Li1 O5 V1 (No. 44) was studied in DFT (PBE), where its calculated energy gap equals 0.3 eV.